Formula & Case & Theory & Remark & Result \\
\hline
a (101) superlattice of rutile TiO2 and SiO2 & 3 and 1 cation planes in turn, stress-free, space group P21/c, the ideal rutile cell's axes, single domain at 0 K and fixed strain & DFT (LDA) & the same calculation in r2SCAN+rVV10 missed its lab check; undoped rutile TiO2 comes out much too soft & mean static permittivity 79.7; static permittivity normal to the layers 70.5; static permittivity along a 75.6; static permittivity along b 92.5; static permittivity along c 70.9 \\
(Sr, Hf) co-substituted perovskite CaTiO$_3$ (1 Sr on Ca sites and 1 Hf on Ti sites per 8 formula units) & constant-strain, single-domain values at 0 K for one stress-free quasirandom P1 structure, pseudocubic axes ordered a ≤ b ≤ c & DFT-PBEsol & the same calculation in r2SCAN+rVV10 missed its lab check; the perovskite cell's tilts and polarity may come from its cation order; the cell is polar, so this may be a frozen ferroelectric's response; r2SCAN+rVV10 overestimates undoped CaTiO3's permittivity & mean static permittivity 153; static permittivity along a 231; static permittivity along b 118; static permittivity along c 109 \\
ZrO$_2$ with the monoclinic P21/c structure and 6.25% cationic substitution by Sn & ε$_{xx}$ = ε$_{yy}$ = -2% referred to the polar phase's (001) plane, this phase's own lowest-energy orientation, one SQS realization, Zr$_{30}$Sn$_2$O$_{64}$ & DFT (LDA) & not checked against measurements & mean static permittivity (at fixed strain) 18.5; static permittivity normal to the film (at fixed strain, with its long axis along the film's normal and its twofold axis in the film's plane) 15.7; mean optical permittivity 5.30; lowest principal static permittivity (at fixed strain) 15.5; middle principal static permittivity (at fixed strain) 19.3; highest principal static permittivity (at fixed strain) 20.6 \\
polar orthorhombic (Pca21) HfO2 with Sc on 12.5% of the cation sites and compensating vacancies on 3.12% of the O sites & (001) film at 0% biaxial strain, one quasi-random Hf28Sc4O62 cell & r2SCAN+rVV10 & not checked against measurements & mean static permittivity (at fixed strain) 21.4; static permittivity normal to the film (at fixed strain) 23.8; mean optical permittivity 4.67; static permittivity along the long axis a (at fixed strain) 19.0; static permittivity along b (at fixed strain) 21.4; static permittivity along the polar axis c (at fixed strain) 23.8 \\
polar orthorhombic (Pca21) HfO2 with C on 1.56% of the anion sites and compensating vacancies on 1.56% of the O sites & stress-free, Hf32CO62 cell & DFT-HSE06 & - & mean static permittivity (at fixed strain) 22.0; static permittivity along the long axis a (at fixed strain) 18.5; static permittivity along b (at fixed strain) 23.9; static permittivity along the polar axis c (at fixed strain) 23.7 \\
(Ca, Zr) co-substituted perovskite SrTiO$_3$ (4 Ca on Sr sites and 4 Zr on Ti sites per 8 formula units) & constant-strain, single-domain values at 0 K for one stress-free quasirandom P1 structure, pseudocubic axes ordered a ≤ b ≤ c & r2SCAN+rVV10 with PBEsol's Born charges and ε∞ & this method missed its lab check; the perovskite cell's tilts and polarity may come from its cation order; the cell is polar, so this may be a frozen ferroelectric's response; omits the quantum motion that keeps real SrTiO3 non-polar & mean static permittivity 71.0; static permittivity along a 106; static permittivity along b 53.7; static permittivity along c 53.5 \\
polar orthorhombic (Pca21) HfO2 with Li on 6.25% of the cation sites and compensating vacancies on 4.69% of the O sites & stress-free, one quasi-random Hf30Li2O61 cell & DFT-r2SCAN & the cell is held, and may deform if free & mean static permittivity (at fixed strain) 26.0; static permittivity along the long axis a (at fixed strain) 20.9; static permittivity along b (at fixed strain) 24.5; static permittivity along the polar axis c (at fixed strain) 32.5 \\
rutile-type TiO$_2$ with 1 Dy on the Ti sublattice and 1 F on the O sublattice per 16-formula-unit cell & lowest-energy configuration found, relaxed at zero stress, space group Cm, ideal rutile axes a ≤ b, single domain, clamped, 0 K & r2SCAN+rVV10 with PBEsol's Born charges and ε∞ & this method missed its lab check; the rutile cell can't hold a distortion that may lower it; the cell is polar, so this may be a frozen ferroelectric's response; undoped rutile TiO2 comes out much too soft & mean static permittivity 172; static permittivity along a 139; static permittivity along b 139; static permittivity along c 238 \\